Simulation summary

crystal; space group; case; theory; ionization energy [eV]
(10-11) RhSr4O6 surface; R-3c; outermost layer Sr, subsurface 2 O, from the bulk band edges; r2SCAN; 3.19
matlockite-type BaClF; P4/nmm; (101) surface, ending in Cl over F, from the bulk band edges; HSE06; 8.17
LaCrO3; R-3c; (11-20) surface, ending in 2 O over O, from the bulk band edges; r2SCAN+U; 5.47
(0 0 1) Sn2Zn2Sb3P surface; C2; outermost layer half a layer of Sb, subsurface Zn, from the bulk band edges; r2SCAN+rVV10; 4.33
(1 0 0) Bi2SO10Te2 surface; C2/c; outermost layer O, subsurface O and Bi, from the bulk band edges; HSE06; 7.77
Fe2TeO6 (iron(III) tellurate); P4_2/mnm; (1 1 0)-oriented surface, outermost layer 3 O, subsurface Fe4Te2O6, from the bulk band edges; r2SCAN+U; 8.08
(1 1 -1) Bi4Sb2S9 surface; C2/c; outermost layer half a layer of Bi2S2, subsurface S, from the bulk band edges; r2SCAN+rVV10; 5.26
cubic K2TeCl6; Fm-3m; (211) surface, ending in KCl (out of K2TeCl2) over half a plane of Cl and K2TeCl2, from the bulk band edges; HSE06; 6.62
(10-11) PtSr4O6 surface; R-3c; outermost layer Sr, subsurface O, from the bulk band edges; r2SCAN; 3.91
(1 0 0) Tl2MnF5·H2O surface; Cmcm; outermost layer Tl, subsurface F, from the bulk band edges; r2SCAN+U+rVV10; 6.07
(1 1 0) ordered Hg0.5Cd0.5S surface; Pna2_1; outermost layer CdS, subsurface HgS, from the bulk band edges; r2SCAN+rVV10; 5.94
(1 1 -1) TaMnO4 surface; P2/c; outermost layer O, subsurface O, O and MnTa, from the bulk band edges; r2SCAN+U; 6.25